Computed values

compound	space group	system	functional	remark	result
α-Al2O3	R-3c	Sn on Al's site, charge 0, spin 1/2, about C3 symmetry, nucleus: Al with 6 O at 1.82 to 1.99 Å, 3.19 Å from the atom with the most spin, mean of 3 alike	r²SCAN on HSE06 geometries	this charge is never the stable one	²⁷Al quadrupolar coupling constant -3.44 MHz; N↑ − N↓ in the atom's Voronoi cell 0.000 electrons
amorphous HfO2 film surface with an areal OH density of 6.7/nm²	-	reaction O-H* + HfCpCl3 → O-Hf(C5H5)Cl2* + HCl (HfCpCl3 = trichloro(cyclopentadienyl)hafnium) at a full inhibitor layer of (dimethylamino)trimethylsilane (bound by SiMe3(NMe2) + H* → SiC3H9* + C2H7N; 2.5 per nm²), 1.19 nm² of surface per supercell	rev-vdW-DF2//r²SCAN+rVV10	not checked against measurements; one patch of a glass that a learned potential made	reaction energy from the separated reactants to the separated products 0.29 eV
the aqueous conversion of [Pb(H3SiO4)(H2O)3]⁺ (distorted seesaw, singlet, ligand bound by 1 O, protonated at O ×3) to [Pb(H3SiO4)(H2O)2]⁺ (trigonal pyramidal, singlet, ligand bound by 1 O, protonated at O ×3)	-	balanced by liquid water; ligand, in any protonation state: silicate	r²SCAN-D4/SMD//B3LYP-D4 with no outer waters	not checked against measurements	ΔG°(25 °C) -1.1 kJ mol⁻¹
SiCl4* → SiCl3* + Cl* on Rh(211)	-	-	r²SCAN+rVV10//rev-vdW-DF2	the same calculation in rev-vdW-DF2 missed its lab check; the saddle is mainly another motion than the bond's breaking; the slab's lower magnetic state isn't used; further bonds break past the saddle	transition-state energy relative to the adsorbed reactant 0.09 eV; ETS − E(gas-phase reactant) -1.00 eV
wurtzite AlN	P63mc	B on Al's site next to a vacancy of N, in its lowest form at each charge	HSE06	not checked against measurements	variation in defect formation energy with Fermi level at the top of the valence band, charge state -1, isotropic volume change of -1.5% -68 meV; variation in defect formation energy with Fermi level at the top of the valence band, charge state -1, isotropic volume change of +1.5% 50 meV; E_form(ε_biax = -2%) − E_form(ε_biax = 0), (001) plane, q = -1, EF = EV 68 meV; E_form(ε_biax = +2%) − E_form(ε_biax = 0), (001) plane, q = -1, EF = EV -249 meV; ΔE_form (-1% strain, uniaxial stress ∥ [100], q = -1, EF at VBM, most stable orientation) 11 meV; ΔE_form (+1% strain, uniaxial stress ∥ [100], q = -1, EF at VBM, most stable orientation) -66 meV
SiN(CH3)2_ads + H_ads -> HN(CH3)2_ads + Si_ads on NiSi2(111) (Si-terminated)	-	-	rev-vdW-DF2	this method missed its lab check; the saddle is only one stage's, and another may be higher; DFT didn't follow the whole path	transition-state energy relative to the separately adsorbed reactants 0.93 eV
H interstitial near where Al2O3 meets the (0001) face of Al0.25Ga0.75N	-	amorphous Al2O3 side of interface 1, 2.4 Å in, Al0.25Ga0.75N Ga face (0001), bonds to 1 O when q = +1, to 3 Al when q = -1	HSE06	one site in one model	total spin moment in charge state -1 0.00 μ_B; d_min of the H atom (bond to Al, q = -1) 1.7 angstrom; net atomic charge on the H atom from IAO population analysis, charge state -1 -0.26 e
aqueous cleavage of the Si-N bond of Si(SiH3)(NH2)2-NHSiH3 (a cluster model of silicon-rich nitride) by acid hydrolysis with H3O⁺	-	plus 3 explicit H2O, etchant conc. 1 M, proceeding associatively	ωB97M-V/SMD//B3LYP-D4	this method missed its lab check; probably overstates the barrier, as another protonated group would leave first; ωB97M-V's Si-N barriers are far below those from measured etch rates	effective activation Gibbs energy at 25 °C (maximum rise above the lowest preceding minimum, reactants and off-path minima included) 65.7 kJ mol⁻¹; per-bond log10 TST rate (rate in s⁻¹) for 1 M etchant at T = 25 °C 1.3
Ir adatom on a free-standing 1T-SnS2 monolayer with a nearest-neighbour S divacancy across the layer, one vacancy in the top and one in the bottom face	-	adatom at its binding site	r²SCAN+rVV10	this method missed its lab check	distance from the sheet's mid-plane 0.79 angstrom
scission of surface-bound CH2C(CH2)N into surface-bound CH2CN and CH2 on Cu(111)	-	-	RPBE//rev-vdW-DF2	not checked against measurements	reaction energy at infinite separation of the adsorbed species 0.62 eV
carborundum	P6_3mc	Na interstitial at the C-core 30° basal Shockley partial dislocation, 4H polytype, Burgers vector 1/3⟨1-100⟩, line along ⟨11-20⟩, glide plane (0001), core structure: glide set, with its core atoms paired along the line, one defect per 12.3 Å of line	HSE06 on r²SCAN geometries	the same calculation in r2SCAN missed its lab check in Si	Eb to the dislocation (Eb > 0 attractive), EF − E_VBM = 0.46 eV 3.17 eV; Eb to the dislocation (Eb > 0 attractive), EF − E_VBM = 2.39 eV 3.39 eV
a regular Al-O bond near the interface of amorphous ZrO2 on amorphous Al2O3	-	1.0 Å into the amorphous Al2O3 from interface 1, total charge 0, reaction: among the atoms of Al-O + HF, a step that breaks Zr-F, Zr-F, O-Al, O-H and Al-O and forms O-H, Al-F and Al-F	r²SCAN	one path at one site in one model; a more direct path may be much lower; an end point may not be fully relaxed; not checked against measurements	forward barrier height 1.42 eV; Ea,rev 1.59 eV